DFT results

1. Na2BeGeAs2 (space group P3m1, trigonal): HSE06 calculated least direct gap 1.76 eV, calculated band gap with spin-orbit coupling 1.52 eV
2. Ca2IrSi3 (space group Fmmm): r²SCAN mean Bader charge (Ca) 1.43 e, mean Bader charge (Ir) -2.24 e, mean Bader charge (Si) -0.21 e
3. CaZrTeO6 (space group P-31c): r²SCAN volume 13.7 Å³ per atom
4. NaIn2MoF8 (space group C2/m, monoclinic): r2SCAN+U energy above hull 24 meV/atom, density 4.41 g/cm³
5. Sr2Cu2TeO6Br2 (space group P2_1/c, monoclinic): r2SCAN shifted to the HSE06 gap onset of direct absorption at 1 per μm 3.91 eV, calculated onset above band gap 0.08 eV, onset of direct absorption at 10 per μm 3.95 eV, direct absorption at 589 nm 0.00 per μm, efficiency of an ideal solar cell 0.5 μm thick by direct absorption 0.1 %
6. HfZr3As4 (space group P3m1, trigonal): r²SCAN interband ε2 (3 eV) 11, interband ε2 (5 eV) 9.9
7. Mg4In7Al (space group P-3m1, trigonal): r²SCAN field gradient Vzz (Al) -1.59 ×10²¹ V/m², field gradient's asymmetry (Al) 0.00, quadrupole coupling size (Al) 5.64 MHz, highest NQR line (Al) 1.69 MHz
8. Ti2TaPd8 (space group C2/m, monoclinic): r²SCAN nearest neighbours (Ti–Pd) 2.60 Å, nearest neighbours (Ta–Pd) 2.72 Å